Compound, Case, Theory, Remark, Result
O_i near the SiO2/Si-strained Si0.5Ge0.5(001) interface, "d = 0.8 Å from interface 2 into Si0.5Ge0.5, q = 0: 2 Si neighbours, q = -2: 2 Si neighbours", HSE06 hybrid DFT, one site in one model; one charge is only metastable; its rebonding leaves an atom further out short of a bond; its depth differs with its charge; this method missed its lab check, "position of the vertical -1 → -2 level above the top of the valence band of Si0.5Ge0.5 0.93 eV; E_rel (q: -1 → -2, after the vertical transition) 0.09 eV; mass-weighted distortion ΔQ (-1/-2) 2.0 amu^½ Å"
a Si vacancy near the interface of pseudomorphic Si0.5Ge0.5 on Si(001), "7.5 Å into the Si from interface 1, at a site bonded to 4 Si", HSE06 hybrid DFT, one site in one model; one charge is only metastable; this method missed its lab check, "position of the vertical +2 → +1 level above the top of the valence band of Si0.5Ge0.5 -0.30 eV; E_rel (q: +2 → +1, after the vertical transition) 0.11 eV; mass-weighted distortion ΔQ (+2/+1) 4.0 amu^½ Å"
a Si vacancy near the interface of HfO2/SiO2 on Si0.5Ge0.5(001) strained to Si, "7.4 Å into the Si0.5Ge0.5 from interface 1, the upper (001) face of Si0.5Ge0.5 against SiO2, at a site bonded to 4 Si", HSE06 hybrid DFT, one site in one model; a metastable level; a nearby site is lower; a lower state of another sort isn't counted; not converged with the cell's size; this method missed its lab check, "position of the vertical 0 → -1 level above the top of the valence band of Si0.5Ge0.5 0.31 eV; E_rel (q: 0 → -1, after the vertical transition) 0.18 eV; position of the vertical -1 → 0 level above the top of the valence band of Si0.5Ge0.5 -0.06 eV; E_rel (q: -1 → 0, after the vertical transition) 0.18 eV; mass-weighted distortion ΔQ (0/-1) 2.8 amu^½ Å"